Calculated properties

Ca2RhH6 [Fm-3m]
functional: isotropic Eliashberg theory in r²SCAN
superconducting temperature by isotropic Eliashberg theory: 0.0 K